{"formula": "V2Ni13", "sg": "P-1, #2", "case": "(100)-oriented surface, film thickness 8.5 Å", "xc": "DFT (r2SCAN)", "E_surf [J m⁻²]": 2.75}